Computed values

near-interface O vacancy in interface model 2 of SiO2 on Si(001), 0.2 Å into the amorphous SiO2 from interface 1; HISS (remark: one site in one model; one charge is only metastable; the same calculation in HSE06 missed its lab check); ε(+2/+1) − E_VBM, Si: -0.15 eV; ε(+2/0) − E_VBM, Si: -1.00 eV; ε(+1/0) − E_VBM, Si: -1.86 eV
V_N + O near the Si3N4/Si(001) interface, 0.1 Å into the Si from interface 1; TASK (remark: one site in one model; the same calculation in HSE06 missed its lab check); ε(+1/0) − E_VBM, Si: 0.33 eV
O vacancy near the interface of HfO2/SiO2 on the Si(110) substrate, 0.9 Å into the amorphous HfO2 from interface 2, the first interface of SiO2 with HfO2, at a site bonded to 3 Hf; HISS (remark: one site in one model; a lower structure may be missing; the same calculation in HSE06 missed its lab check); ε(+2/0) − E_VBM, Si: 0.95 eV
an O vacancy near the interface of HfO2 on Si(001), 5.3 Å into the amorphous HfO2 from interface 1, the upper (001) face of Si against HfO2, at a site bonded to 3 Hf; r²SCAN (remark: one site in one model; one charge is only metastable; the glass itself may hold the carrier; the same calculation in HSE06 missed its lab check); ε(+1/0) − E_VBM, Si: 1.41 eV
interstitial H atom near the interface of a Si4O5N2 layer on Si(001), 5.5 Å into the Si from interface 1, bonded to 2 Si at charge +1, bonded to 1 Si at charge -1; HSE (remark: one site in one model; a metastable level; its depth differs with its charge; this method missed its lab check); ε(0/-1) − E_VBM, Si: 0.76 eV; separation of the Si conduction-band bottom from the 0/-1 charge-state transition level, E_CBM − ε: 0.36 eV; 0/-1 CTL referenced to the VBM of amorphous Si4O5N2: 3.27 eV; trap depth below the conduction band of amorphous Si4O5N2, 0/-1 transition: 2.73 eV
a Si dangling bond (backed by two Si and one O) near the interface of Hf0.5Zr0.5O2/SiO2 on Si(001), 0.6 Å into the Si from interface 1, the upper (001) face of Si against SiO2; HISS (remark: one site in one model; the same calculation in HSE06 failed its lab check); ε(+1/0) − E_VBM, Si: 0.51 eV